DFT results

| formula | case | method | remark | result |
|---|---|---|---|---|
| bare (0001) face of beta-Si3N4 | surface N atom (bonded to 2 Si, and to Ru of the adsorbate; 0.2 Å below the adsorbate-free surface's top heavy atom) beside intact adsorbed Ru(EtCp)2, coverage = 0.67/nm2 | PBEsol ΔSCF on r²SCAN+rVV10 geometries | its lab check passed, but had no case like this; the surface is metastable, as it has a lower form; partly dissociated, with a bond stretched by over 18% | core-level N 1s binding energy (from the vacuum level of the adsorbate-free surface, calibrated to one measured line) 402.82 eV; core-level N 1s binding-energy shift (relative to the substrate's own line) 0.01 eV |
| fluorinated monoclinic HfO2(001), with 7.6 bridging F per nm² | N atom (bonded to 2 C and Si, and to Hf of the surface) of intact adsorbed SiMe2(NMe2)2, coverage 0.95 per nm² | HSE06 ΔSCF on r²SCAN+rVV10 geometries | its lab check passed, but had no case like this; one of several forms of this termination; the surface is metastable, as it has a lower form | core-level N 1s binding energy (from the vacuum level of the adsorbate-free surface, calibrated to one measured line) 404.70 eV |